[HSE06-D3(BJ)//r²SCAN+rVV10] Cu2O(100) with 5.6 bridging OH/nm² (model of native copper oxide), reaction O-H* + Ru(acac)2(CO)2 → O-Ru(acac)(CO)2* + Hacac (Ru(acac)2(CO)2 = bis(acetylacetonato)dicarbonylruthenium), simulation cell cross-section 1.43 nm² (remark: not checked against measurements): reaction energy (from the separated reactants to the adsorbed products) = -0.81 eV, reaction energy (from the separated reactants to the separated products) = 0.57 eV, desorption energy of the gaseous product = 1.37 eV
[RPBE//rev-vdW-DF2] elementary step RuH2(PF3)2* + * → RuH2(PF3)* + PF3* on Ru(0001) (remark: this method puts whole depositions too far uphill; a ligand is bound by another atom than usual): reaction energy (each species adsorbed separately) = -0.19 eV